Calculated properties

ωB97M-V//ωB97X-D3(BJ) predicts that gaseous P(OH)2⁻ (triplet, in loosely held pieces, anion of: dihydroxophosphorus) (remark: a ground state's spin is unsure) has an electronic energy of the singlet relative to the triplet of 0.06 eV.

r2SCAN-D4//ωB97X-D3(BJ) gives gaseous RhBr2⁺ (triplet, cation of: rhodium dibromide) (remark: the singlet is spin-contaminated, so the true gap is probably about twice this; a ground state's spin is unsure) an electronic energy of the singlet relative to the triplet of 0.17 eV.

B2GP-PLYP-D3(BJ)//ωB97X-D3(BJ) gives gaseous NMe2⁺ (triplet, cation of: dimethylaminyl radical) (remark: a ground state's spin is unsure; the ion is taken intact, though it has a lower isomer) an electronic energy of the singlet relative to the triplet of 0.16 eV.

ωB97M-V//ωB97X-D3(BJ) predicts that gaseous MoCp(NH2)2⁻ (triplet, anion of: diamido(cyclopentadienyl)molybdenum) (remark: the singlet is spin-contaminated, so the true gap may differ much; a ground state's spin is unsure) has an electronic energy of the singlet relative to the triplet of 0.03 eV.

r2SCAN-D4//ωB97X-D3(BJ) predicts that gaseous Ni(NMe2)2 (name: bis(dimethylamido)nickel) (remark: the singlet is spin-contaminated, so the true gap may differ much; a ground state's spin is unsure) has an electronic energy of the singlet relative to the triplet of -0.10 eV.

PBE0-D3(BJ)//ωB97X-D3(BJ) predicts that gaseous NbF2⁺ (triplet, cation of: niobium difluoride) (remark: the singlet is spin-contaminated, so the true gap is probably about twice this) has an electronic energy of the singlet relative to the triplet of 0.28 eV.

r2SCAN-D4//ωB97X-D3(BJ) predicts that gaseous Mo(NtBu)F⁺ (triplet, cation of: (tert-butylimido)fluoromolybdenum) (remark: the singlet is spin-contaminated, so the true gap is probably about twice this) has an electronic energy of the singlet relative to the triplet of 0.30 eV.

PBE0-D3(BJ)//ωB97X-D3(BJ) predicts that gaseous MoBr2(CO)4 (name: dibromotetracarbonylmolybdenum) (remark: the singlet is spin-contaminated, so the true gap is probably about twice this) has an electronic energy of the singlet relative to the triplet of 0.22 eV.

PBE0-D3(BJ)//ωB97X-D3(BJ) predicts that gaseous WO(OH)⁻ (triplet, anion of: hydroxooxotungsten) (remark: the singlet is spin-contaminated, so the true gap is probably about twice this; a ground state's spin is unsure) has an electronic energy of the singlet relative to the triplet of 0.26 eV.

r2SCAN-D4//ωB97X-D3(BJ) gives gaseous FeI2(CO)3 (name: tricarbonyldiiodoiron) (remark: a ground state's spin is unsure) an electronic energy of the singlet relative to the triplet of -0.29 eV and an electronic energy of the quintet relative to the triplet of 0.75 eV.

ωB97M-V//ωB97X-D3(BJ) predicts that gaseous WH2F⁺ (triplet, cation of: fluorodihydridotungsten) (remark: the singlet is spin-contaminated, so the true gap is probably about twice this) has an electronic energy of the singlet relative to the triplet of 0.35 eV.

r2SCAN-D4//ωB97X-D3(BJ) predicts that gaseous Mo(NtBu)H⁻ (triplet, anion of: (tert-butylimido)hydridomolybdenum) (remark: the singlet is spin-contaminated, so the true gap is probably about twice this; a ground state's spin is unsure) has an electronic energy of the singlet relative to the triplet of 0.13 eV.

PBE0-D3(BJ)//ωB97X-D3(BJ) predicts that gaseous Rh(C5Me5) (name: (pentamethylcyclopentadienyl)rhodium) (remark: the singlet is spin-contaminated, so the true gap is probably about twice this) has an electronic energy of the singlet relative to the triplet of 0.24 eV.

PBE0-D3(BJ)//ωB97X-D3(BJ) predicts that gaseous WClBr4⁻ (triplet, anion of: tetrabromochlorotungsten) (remark: the singlet is spin-contaminated, so the true gap is probably about twice this) has an electronic energy of the singlet relative to the triplet of 0.34 eV.

ωB97M-V//ωB97X-D3(BJ) gives gaseous IrCl3(OH)⁻ (triplet, anion of: trichloro(hydroxo)iridium) (remark: the singlet is spin-contaminated, so the true gap is probably about twice this) an electronic energy of the singlet relative to the triplet of 0.30 eV.

r2SCAN-D4//ωB97X-D3(BJ) predicts that gaseous CrO2(OH)⁻ (triplet, anion of: hydroxodioxochromium) (remark: the singlet is spin-contaminated, so the true gap may differ much) has an electronic energy of the singlet relative to the triplet of 0.14 eV.

PBE0-D3(BJ)//ωB97X-D3(BJ) gives gaseous Si(CF3)⁻ (triplet, anion of: (trifluoromethyl)silicon) (remark: the singlet is spin-contaminated, so the true gap is probably about twice this) an electronic energy of the singlet relative to the triplet of 0.23 eV.

B2GP-PLYP-D3(BJ)//ωB97X-D3(BJ) gives gaseous SeMe⁺ (triplet, cation of: methylselenium) (remark: the singlet is spin-contaminated, so the true gap is probably about twice this) an electronic energy of the singlet relative to the triplet of 0.43 eV.

r2SCAN-D4//ωB97X-D3(BJ) predicts that gaseous B(AsH3)⁻ (triplet, in loosely held pieces, anion of: (arsine)boron) (remark: the singlet is spin-contaminated, so the true gap is probably about twice this) has an electronic energy of the singlet relative to the triplet of 0.18 eV.

B2GP-PLYP-D3(BJ)//ωB97X-D3(BJ) gives gaseous Si(NSi2H6)⁻ (triplet, anion of: (disilylamido)silicon) (remark: the singlet is spin-contaminated, so the true gap is probably about twice this) an electronic energy of the singlet relative to the triplet of 0.18 eV.

PBE0-D3(BJ)//ωB97X-D3(BJ) predicts that gaseous MoHF4⁻ (triplet, anion of: tetrafluorohydridomolybdenum) (remark: the singlet is spin-contaminated, so the true gap is probably about twice this) has an electronic energy of the singlet relative to the triplet of 0.41 eV.

ωB97M-V//ωB97X-D3(BJ) predicts that gaseous Cu(OMe)2⁺ (triplet, cation of: dimethoxocopper) (remark: the singlet is spin-contaminated, so the true gap is probably about twice this; a ground state's spin is unsure) has an electronic energy of the singlet relative to the triplet of 0.03 eV.

ωB97M-V//ωB97X-D3(BJ) gives gaseous NbO⁻ (triplet, anion of: niobium monoxide) (remark: the singlet is spin-contaminated, so the true gap is probably about twice this) an electronic energy of the singlet relative to the triplet of 0.37 eV.

PBE0-D3(BJ)//ωB97X-D3(BJ) predicts that gaseous MoOBr⁺ (triplet, cation of: bromooxomolybdenum) (remark: the singlet is spin-contaminated, so the true gap is probably about twice this) has an electronic energy of the singlet relative to the triplet of 0.30 eV.